DFT results

Q: What does r2SCAN meta-GGA give for trigonal Sn$_2$Cu$_2$HfY [P$\bar{3}$m1]?
A: The plasma frequency is 3.53 eV, the rms Fermi velocity is 5.48 ×10⁵ m/s, the resistivity times mean free path is 22.1 ×10⁻¹⁶ Ω m², the lowest plasma frequency is 1.99 eV, the highest plasma frequency is 4.09 eV and the resistivity times mean free path along best axis is 16.7 ×10⁻¹⁶ Ω m².

Task: estimate the r2SCAN meta-GGA result for monoclinic Au$_7$Mn$_3$ [C2/m].
Answer: plasma frequency 4.47 eV, rms Fermi velocity 5.87 ×10⁵ m/s, resistivity times mean free path 15.5 ×10⁻¹⁶ Ω m², lowest plasma frequency 3.82 eV, highest plasma frequency 4.76 eV and resistivity times mean free path along best axis 13.8 ×10⁻¹⁶ Ω m²

Q: What does r²SCAN+rVV10 give for WTeSe [C2/m]?
A: The plasma frequency is 1.84 eV, the rms Fermi velocity is 3.63 ×10⁵ m/s, the resistivity times mean free path is 56.3 ×10⁻¹⁶ Ω m², the lowest plasma frequency is 1.01 eV, the highest plasma frequency is 2.41 eV and the resistivity times mean free path along best axis is 36.4 ×10⁻¹⁶ Ω m².

Q: What does r2SCAN meta-GGA give for Ag3Au12Sb [P4/mmm]?
A: The plasma frequency is 5.72 eV, the rms Fermi velocity is 9.01 ×10⁵ m/s, the resistivity times mean free path is 14.6 ×10⁻¹⁶ Ω m², the lowest plasma frequency is 5.46 eV, the highest plasma frequency is 5.85 eV and the resistivity times mean free path along best axis is 14.0 ×10⁻¹⁶ Ω m².

Q: What does r2SCAN meta-GGA give for tetragonal Sn$_2$AlAgBa [I$\bar{4}$m2]?
A: The plasma frequency is 2.81 eV, the rms Fermi velocity is 6.00 ×10⁵ m/s, the resistivity times mean free path is 40.3 ×10⁻¹⁶ Ω m², the lowest plasma frequency is 2.34 eV, the highest plasma frequency is 3.02 eV and the resistivity times mean free path along best axis is 35.7 ×10⁻¹⁶ Ω m².

Task: estimate the r2SCAN meta-GGA result for orthorhombic Ga$_5$Pd$_2$Mg [Immm].
Answer: plasma frequency 5.75 eV, rms Fermi velocity 8.36 ×10⁵ m/s, resistivity times mean free path 13.0 ×10⁻¹⁶ Ω m², lowest plasma frequency 4.86 eV, highest plasma frequency 6.33 eV and resistivity times mean free path along best axis 10.9 ×10⁻¹⁶ Ω m²

Q: What does r2SCAN meta-GGA give for monoclinic Ni$_8$SbAs$_2$ [C2/m]?
A: The plasma frequency is 3.33 eV, the rms Fermi velocity is 3.39 ×10⁵ m/s, the resistivity times mean free path is 15.9 ×10⁻¹⁶ Ω m², the lowest plasma frequency is 2.83 eV, the highest plasma frequency is 4.12 eV and the resistivity times mean free path along best axis is 10.6 ×10⁻¹⁶ Ω m².

Task: estimate the r2SCAN meta-GGA result for monoclinic Ir$_2$La$_2$Si [C2/c].
Answer: plasma frequency 2.54 eV, rms Fermi velocity 3.00 ×10⁵ m/s, resistivity times mean free path 24.2 ×10⁻¹⁶ Ω m², lowest plasma frequency 2.20 eV, highest plasma frequency 2.96 eV and resistivity times mean free path along best axis 18.4 ×10⁻¹⁶ Ω m²

Task: estimate the r2SCAN meta-GGA result for orthorhombic Ta$_3$Ti$_3$Ge$_4$ [Amm2].
Answer: plasma frequency 2.89 eV, rms Fermi velocity 3.93 ×10⁵ m/s, resistivity times mean free path 25.0 ×10⁻¹⁶ Ω m², lowest plasma frequency 2.71 eV, highest plasma frequency 3.10 eV and resistivity times mean free path along best axis 20.6 ×10⁻¹⁶ Ω m²

Task: estimate the r2SCAN meta-GGA result for tetragonal PtNi$_3$Y$_2$Si$_4$ [P$\bar{4}$m2].
Answer: plasma frequency 4.73 eV, rms Fermi velocity 5.78 ×10⁵ m/s, resistivity times mean free path 13.5 ×10⁻¹⁶ Ω m², lowest plasma frequency 4.02 eV, highest plasma frequency 5.05 eV and resistivity times mean free path along best axis 11.7 ×10⁻¹⁶ Ω m²

Q: What does r2SCAN meta-GGA give for cubic InCo$_4$Sc [F$\bar{4}$3m]?
A: The plasma frequency is 4.03 eV, the rms Fermi velocity is 2.83 ×10⁵ m/s, the resistivity times mean free path is 9.88 ×10⁻¹⁶ Ω m² and the spin polarisation of current is 22 %.

Task: estimate the r2SCAN meta-GGA result for hexagonal ZnMn$_3$C$_2$ [P6$_3$/mmc].
Answer: plasma frequency 2.74 eV, rms Fermi velocity 2.91 ×10⁵ m/s, resistivity times mean free path 21.5 ×10⁻¹⁶ Ω m², lowest plasma frequency 2.66 eV, highest plasma frequency 2.91 eV and resistivity times mean free path along best axis 19.8 ×10⁻¹⁶ Ω m²

Task: estimate the r2SCAN meta-GGA result for alpha-Rh$_2$As.
Answer: plasma frequency 6.34 eV, rms Fermi velocity 8.32 ×10⁵ m/s and resistivity times mean free path 10.3 ×10⁻¹⁶ Ω m²

Q: What does r²SCAN+rVV10 give for CeP [Fm-3m]?
A: The plasma frequency is 1.97 eV, the rms Fermi velocity is 1.61 ×10⁵ m/s, the resistivity times mean free path is 39.3 ×10⁻¹⁶ Ω m² and the spin polarisation of current is -59 %.

Task: estimate the r2SCAN meta-GGA result for tetragonal Pd$_2$ScSb [I4/mmm].
Answer: plasma frequency 1.85 eV, rms Fermi velocity 3.41 ×10⁵ m/s, resistivity times mean free path 56.5 ×10⁻¹⁶ Ω m², lowest plasma frequency 1.81 eV, highest plasma frequency 1.92 eV and resistivity times mean free path along best axis 56.3 ×10⁻¹⁶ Ω m²

Q: What does r2SCAN meta-GGA give for tetragonal Ir$_3$Rh$_{12}$Ni [P4/mmm]?
A: The plasma frequency is 6.61 eV, the rms Fermi velocity is 4.53 ×10⁵ m/s, the resistivity times mean free path is 5.50 ×10⁻¹⁶ Ω m², the lowest plasma frequency is 5.76 eV, the highest plasma frequency is 6.99 eV and the resistivity times mean free path along best axis is 4.98 ×10⁻¹⁶ Ω m².